## Zn$_2$SiO$_4$-II, Ag$_{Si}$ center, site fraction 1/8
PBEsol results
net magnetic moment of the simulation cell (spin only): 3 μ_B
maximum local spin moment: 0.736 μ_B

## In1 O4 Ta1 in I4$_1$md, Ta$_{In}^{×}$ center, 24 atoms per supercell
PBEsol+SOC results
remark: doubtful: the moment doesn't fit the electron count, so bands are partly filled on this k-mesh
net magnetic moment of the simulation cell (spin only): 1.036 μ_B
maximum local spin moment: 0.398 μ_B
magnitude of the largest atomic orbital magnetic moment: 0.121 μ_B